- tetragonal ordered Hf0.25Zr0.75O2 [P-4m2], (001)-plane biaxial strain: -1.6%: PBE V/N 11.1 A^3/atom
- Ba3Au2 [R-3], +2% biaxial strain in the (0001) plane: PBE+D3 mean density of states in a window of roughly ±0.4 eV centred on E_F 0.784 states/eV per atom
- monoclinic ZrGe3O8 [C2/m], pressurized to 6 GPa: LDA conduction-band effective mass 0.36 mₑ
- orthorhombic ordered HfGe0.5Si0.5O4 [Cmm2]: GLLB-SC harmonic mean of the directional hole effective masses 2.112 mₑ